Simulation summary

trigonal U<sub>2</sub>AsN<sub>2</sub>(11-20) surface (P-3m1), 5.7 Å film by MACE-MPA-0 (machine-learned potential) → specific surface energy 1.3 J/m2
(1 1 0)-oriented Heusler SnPd2Tm surface, 4.7 Å thin film by DFT-r2SCAN (remark: doubtful: the cell isn't fully relaxed) → specific surface energy 0.7 J/m2
monoclinic VWGe<sub>4</sub>(110) surface (C2/m), 9.1 Å film by DFT-PBEsol → specific surface energy 1.8 J/m2
orthorhombic Sr<sub>2</sub>Cu(010) surface (Pnma), 8.6 Å film by rev-vdW-DF2 (remark: doubtful: it includes the strain energy of another functional's geometry) → specific surface energy 0.6 J/m2
monoclinic Pd<sub>2</sub>AsTe(010) surface (P2<sub>1</sub>/c), 16.1 Å film by DFT-PBEsol → specific surface energy 0.8 J/m2
Pb2O3 (Pnma), (001) surface, 11.7 Å film by mBEEF (remark: doubtful: it includes the strain energy of another functional's geometry) → specific surface energy 0.3 J/m2
orthorhombic Ti<sub>7</sub>Rh(100) surface (Immm), 7.7 Å film by vdW-DF2 (remark: doubtful: it includes the strain energy of another functional's geometry) → specific surface energy 1.8 J/m2
beta-boron oxide(010) surface, 9.2 Å film by GAM (remark: doubtful: it includes the strain energy of another functional's geometry) → specific surface energy 0.3 J/m2 [observed: B2O3 (phase not stated): mean surface energy 0.096 J/m² (solid)]
tetragonal silver metaborate(110) surface (I-42d), 8.2 Å film by DFT-PBEsol → specific surface energy 0.4 J/m2
Ta4NbW (P4/mmm), (101) surface, 9.3 Å film by r²SCAN+SOC → specific surface energy 3.0 J/m2
orthorhombic Cu<sub>2</sub>GeSSe<sub>2</sub>(100) surface (Cmc2<sub>1</sub>), 11.5 Å film by DFT-r2SCAN → specific surface energy 0.2 J/m2
Cs2MnF2Cl4 (I4/mmm), (100) surface, 6.9 Å film by r²SCAN+rVV10 (remark: doubtful: it includes the strain energy of another functional's geometry) → specific surface energy 0.2 J/m2
Ru2RhAl3 (P4/mmm), (110) surface, 8.4 Å film by DFT-PBEsol → specific surface energy 2.5 J/m2
orthorhombic Ti<sub>5</sub>Ru<sub>6</sub>Sb(001) surface (Immm), 19.6 Å film by HSEsol (remark: doubtful: it includes the strain energy of another functional's geometry) → specific surface energy 3.3 J/m2
cubic CaSnF<sub>6</sub>(001) surface (Fm-3m), 12.7 Å film by DFT-HSE06 → specific surface energy 0.3 J/m2
CaBiO3 (P21/c), (010) surface, 9.0 Å film by TM (remark: doubtful: it includes the strain energy of another functional's geometry) → specific surface energy 0.9 J/m2
hexagonal LaHfAu<sub>2</sub>Ga<sub>2</sub>(11-20) surface (P-6m2), 4.4 Å film by r²SCAN+SOC (remark: doubtful: it includes the strain energy of another functional's geometry) → specific surface energy 1.4 J/m2
hexagonal Y<sub>3</sub>CuAl<sub>5</sub>(10-10) surface (P-62m), 12.0 Å film by PET-MAD-S 1.6 (machine-learned potential) → specific surface energy 1.4 J/m2
rhombohedral RuPt<sub>2</sub>Al<sub>4</sub>(11-20) surface (R-3m), 10.5 Å film by PET-MAD-S 1.6 (machine-learned potential) → specific surface energy 1.8 J/m2
rhombohedral InAl<sub>3</sub>As<sub>3</sub>Sb(11-20) surface (R3m), 10.4 Å film by DFT-HSE06 → specific surface energy 0.6 J/m2
orthorhombic Pd<sub>3</sub>Ag<sub>2</sub>Sn(010) surface (Cmmm), 18.4 Å film by PET-OMat-S (machine-learned potential) → specific surface energy 1.1 J/m2
rhombohedral BaCaBiBr(10-11) surface (R-3m), 4.5 Å film by PET-MAD-S 1.6 (machine-learned potential) → specific surface energy 0.4 J/m2
tetragonal YVGe(001) surface (P4/nmm), 7.6 Å film by DFT-PBEsol → specific surface energy 0.9 J/m2
monoclinic InGaTe<sub>3</sub>(010) surface (Cc), 6.4 Å film by DFT-PBEsol → specific surface energy 0.3 J/m2